First-principles data

| Crystal | Symmetry | System | Functional | Remark | Result |
|---|---|---|---|---|---|
| B13C2 | R-3m | r2SCAN structure | PBEsol + Boltzmann transport with a constant relaxation time | the same calculation in r2SCAN missed its lab check on Hall coefficients for a constant mean free path | ordinary Hall coefficient R0 at 295 K in a weak field parallel to a (negative for electron-like carriers) 0.592 ×10⁻¹⁰ m³/C; initial slope dρ_H/dB of the ordinary Hall resistivity at 295 K for B ∥ c (negative if electron-like) -0.070 ×10⁻¹⁰ m³/C; direction-averaged ordinary low-field Hall coefficient RH at 295 K (negative for electrons) 0.371 ×10⁻¹⁰ m³/C |
| fluorinated monoclinic HfO2(-111), with 18.3 F per nm² | - | ligand transfer F* + AlCl(CH3)2 → CH3* + AlFCl(CH3), which hands CH3 to a top Hf atom (originally bonded to 5 F and 3 O), 1.31 nm² cell | HSE06-D3(BJ)//r²SCAN+rVV10 | not checked against measurements; the starting site has a lower form; the surface is metastable, as it has a lower form | adsorption energy before reaction (negative if bound) -1.58 eV |
| amorphous In-Ga-Zn oxide (In:Ga:Zn = 3:1:2) | - | O atom (neighbours In at 2.06 Å (which has 5 O), In at 2.07 Å (4 O), In at 2.19 Å (6 O); 2.23 Å from the defect) at an O vacancy (charge +1; the missing O was bonded to 2 In and 1 Ga; nearest metals Ga at 1.7 Å, In at 2.1 Å, In at 2.4 Å, Ga at 3.4 Å and Zn at 3.5 Å) | HSE06 on r²SCAN geometries | not checked against measurements; a learned potential made the glass; this form is never the stable one in HSE06 | ¹⁷O Fermi contact term -46.2 MHz; ¹⁷O hyperfine principal value (smallest in magnitude) -35.2 MHz; intermediate-magnitude principal value of the ¹⁷O hyperfine tensor -35.6 MHz; principal ¹⁷O HFCC (largest in magnitude) -67.9 MHz |
| amorphous InGaZnO_x (In/Ga/Zn molar ratio 1/1/2) | - | O atom (bonded to 1 In and 3 Zn at 1.97 to 2.14 Å), pristine structure from quench run 6 | r²SCAN with semicore states | such values missed their lab check; a learned potential made the glass; the sign means little, as η is near 1 | ¹⁷O QCC (C_Q) 1.45 MHz |
| TiCl4 at the H-terminated 4H-SiC(0001) surface, one H atom per topmost Si | - | adsorbed without dissociation, 1.02/nm² | r²SCAN+rVV10 | - | surface distortion energy 0.00 eV; adsorbate deformation energy 0.00 eV; adsorbate-slab interaction energy, excluding deformation energies -0.30 eV; Ec^nl contribution to E_ads -0.25 eV; change in zero-point energy upon adsorption 0.01 eV; highest harmonic wavenumber of the adsorbate 507 cm⁻¹ |
| I-covered Ag(111) at a coverage of 3.5 I atoms/nm², starting from the clean surface | - | reaction 1/2 I2(g) → I(surface), surface area of 0.86 nm² per cell | rev-vdW-DF2//r²SCAN+rVV10 | r2SCAN+rVV10 missed its lab check | average ΔE of reaction over the coverage range from zero to the present coverage -1.55 eV; mean energy change of the reaction on going from 1.2 nm⁻² to this coverage -1.58 eV |
| two-atom system of uncharged Cr and Ba in free space | - | lowest state found, E(AB) − E(A) − E(B) | scalar-relativistic Hartree-Fock | not checked against measurements | potential energy of interaction with the atoms 2.2 Å apart 3.404 eV; potential energy of interaction with the atoms 2.4 Å apart 2.039 eV; potential energy of interaction with the atoms 2.6 Å apart 1.247 eV; potential energy of interaction with the atoms 2.8 Å apart 0.777 eV |
| the aqueous equilibrium [NiF2(H2O)4] + F⁻ ⇌ [NiF3(H2O)3]⁻ + H2O | - | - | PBE0-D3(BJ)/SMD//B3LYP-D4 with no outer waters | the same calculation in ωB97M-V/SMD missed its lab check; the method's mean absolute error on like measurements is 8.8 log units | base-10 logarithm of the binding constant K at 25 °C 7.7 |
| two-atom system of uncharged Ni and Zr in free space | - | unrestricted formalism, lowest electronic state obtained | scalar-relativistic r²SCAN | - | S² expectation value at an internuclear distance of 2 Å 2.02 |
| Y3Al5O12 garnet | - | tantalum substituting for aluminum, Wyckoff 16a site, 6-fold coordinated by O, mean neighbour distance 1.92 Å | G0W0 from r²SCAN + r²SCAN relaxation energies | spin-orbit coupling matters here, and is left out; less sure for a partly filled d or f shell; the host's gap may be too narrow; not converged with the cell's size; not checked against measurements | (+/2+) CTL above the VBM 5.18 eV |
| vitreous Ta2O5 | - | reaction Ta-O + NH3 → Ta-NH2 + H-O of one molecule with one Ta-O bond, one site chosen for a low-lying TS, d(Ta–O) = 2.04 Å, ∠Ta–O–Ta = 110°, 6 O on the attacked Ta, 2 Ta on the leaving O | PBE0-D3(BJ) on r²SCAN+rVV10 geometries | a learned potential made the glass; the attacked bond doesn't fully break | theoretical transition-state band gap at Γ 4.79 eV; theoretical product-state energy gap of the cell at the Gamma point 5.31 eV |
| molybdenum cobalt boride Mo2CoB2 | Immm | J ⟂ [100] within the (010) surface plane, single crystal, Fuchs-Sondheimer-type diffuse surfaces with p = 0 | r²SCAN + a Boltzmann size-effect model | not checked against measurements; its bulk resistivity comes from a calculation that missed its lab check | ρ(295 K) of a square wire, w = h = 5 nm 57.5 μΩ·cm; ρ(295 K) of a square wire, w = h = 10 nm 41.4 μΩ·cm; ρ(295 K) of a square wire, w = h = 20 nm 33.8 μΩ·cm |
| SiO2/Si3N4 | - | Si atom (bonded to 3 O at 1.65 Å; 1.3 Å from the defect's centre; 0.8 Å into the amorphous SiO2 from the interface) at an O vacancy (charge 0; 0.4 Å into the amorphous Si3N4 from the interface) in a stack | PBEsol ΔSCF on HSE06 geometries | atoms' shifts narrowly missed their lab check; one small model of the interface; the frozen core made Si's shifts 12% too large in test molecules; includes this model's interface dipole | core-level shift (CLS) of Si 2p from its mean binding energy inside the pristine (defect-free) amorphous Si3N4 0.67 eV; Si 2p initial-state shift with respect to the average binding energy in the interior of the amorphous Si3N4 without the defect 0.62 eV; final-state contribution to the Si 2p core-level shift relative to the mean line inside defect-free amorphous Si3N4 0.05 eV |
| CCNH2 adsorbed on Ni/Si-terminated NiSi(111) | - | - | r²SCAN+rVV10//rev-vdW-DF2 | the same calculation in rev-vdW-DF2 missed its lab check | formation energy E_f with respect to gaseous CH4, NH3 and H2 2.99 eV |
| hafnium zirconate | Pc | complex formed by yttrium substituting for zirconium and hydrogen in an interstitial position, polar orthorhombic phase, Hf and Zr in alternate (001) planes, charge -2, C1 symmetry, local vibrational mode: the 2nd highest of 3 | DFT (r2SCAN) | - | mode kinetic energy fraction on the defect H 0.96 |
| alpha-quartz silicon dioxide | P3_221 | complex formed by boron substituting for silicon and carbon substituting for oxygen, charge -1, spin 1, about C1 symmetry, nucleus: B with 3 O at 1.47 Å and 1 C at 1.59 Å, part of the defect, 1.59 Å from the atom with the most spin | hybrid DFT (HSE06) | in a test radical the isotropic part was over 25% off the all-electron value | ¹¹B isotropic HFCC -19.1 MHz; axial part b of the boron-11 hyperfine tensor (where A∥ = a + 2b) 2.14 MHz |
| transfer of one N(CH3)2 group from adsorbed Mo(N(CH3)2)4 to the Si-terminated Mo3Si(110) surface to leave adsorbed Mo(N(CH3)2)3 | - | - | RPBE//rev-vdW-DF2 | an adsorbed state has a lower form, perhaps behind a barrier; no saddle was found on the path | Ea along the proposed path (from the adsorbed reactant) 0.52 eV |
| lutetium nickel silicide Lu3Ni6Si2 | Im-3m | r2SCAN-optimized geometry | r²SCAN + SOC + Boltzmann transport with a constant relaxation time | the same calculation in r2SCAN missed its lab check on Hall coefficients for a constant mean free path | ordinary low-field Hall coefficient RH at 295 K (negative for electrons) -13.0 ×10⁻¹⁰ m³/C |
| an antiparallel bilayer of HfSe2 in AbC AcB stacking | - | under a vertical pressure of 8 GPa, sites lettered from the bottom, anions in capitals | HSE06-D3(BJ) on r²SCAN+rVV10 geometries | not checked against measurements | dipole potential step (upper vacuum relative to lower vacuum) 68.7 mV |
| +2 charge state of the peroxide created when holes self-trap in an amorphous InGaZnO4 model cooled at 270 K/ps | - | on atoms within a few Å of an O site at the top of the valence band, originally bonded to Zn at 1.95 Å, In at 2.10 Å, Ga at 2.12 Å, Ga at 2.13 Å | DFT (r2SCAN) | a learned potential made the glass; not checked against measurements, and a related check on crystals missed; a single hole may be bound too weakly; one site in one model; includes a lasting rearrangement of the glass; the holes would rather be in the valence band | (+/2+) CTL below the CBM 1.79 eV; (+/2+) CTL above the VBM -0.46 eV |
| rhodium silicide Rh2Si | Pnma | (101) slab, outer planes as cut: Rh/Rh/Si/Rh at depths of 0.0/0.8/1.2/1.4 Å, axes: 5.5 × 3.9 × 7.4 Å | r²SCAN+rVV10//rev-vdW-DF2 | not checked against measurements | work function Φ 4.6 eV |
| the gas-phase dissociative ionization e⁻ + AcOtBu → tBu + OAc⁺ (rearranged) + 2 e⁻ | - | parent molecule: tert-butyl acetate | PBE0-D3(BJ)//ωB97X-D3(BJ) | - | 0 K thermochemical limit for the reaction 11.31 eV |
| amorphous Si3N4 with surface densities of 4.3 NH2 and 4.3 NH per nm² | - | reaction C5H9O2* + H2O → tBuCOOH + OH* at a full inhibitor layer of pivalic acid (bound by tBuCOOH + NH2* → C5H9O2* + NH3; 3.4 per nm²), A = 1.16 nm² per cell | HSE06-D3(BJ)//r²SCAN+rVV10 | r2SCAN+rVV10 missed its lab check on layers' densities and losses; a higher saddle may lie on the way; its edge-sharing tetrahedra may be unusually reactive; one patch of a glass that a learned potential made; the slab has a lower form | ETS − EIS, with the adsorbed state as initial state (IS) 1.08 eV; transition-state energy referenced to the reactants at infinite separation 0.75 eV |
| AlEt3 adsorbed on bare Si0.5Ge0.5(100), with buckled dimers (p(2×2)) | - | adsorbed without dissociation, 0.82/nm² | RPBE-D3//r²SCAN+rVV10 | the same calculation in r2SCAN+rVV10 missed its lab check; one random arrangement of the alloy; counts from the monomer, though the vapour can be largely dimers; at best metastable, as a reacted form is lower in r2SCAN+rVV10 | adsorption energy, defined as E(adsorbate/surface) − E(surface) − E(free adsorbate) -1.04 eV |